Calculated properties

formula  symmetry  case  theory  net magnetic moment [μB/atom]
GaNiTlF6(11-20) slab  P312, no. 149  5.2 Å thick layer  HSE06  0.22
CsKNaUCl6  F-43m  -  HISS  0.30
Al5CuCo2Ru2(101) slab  P4/mmm, no. 123  11.6 Å thick layer  HISS  0.21
Co2CsS2(101) slab  I4/mmm, no. 139  7.1 Å thick layer  r2SCAN  1.00